First-principles data

Formula  Symmetry  System  Method  Lowest optical phonon at the zone centre (negative if imaginary) [cm⁻¹]
NaBe2BO3F2  R32  -  SevenNet-l3i5 (machine-learned potential)  -73.31
MoSSe  -  2D form, -1% biaxial strain in its plane  PET-OMAD-S (machine-learned potential)  202.7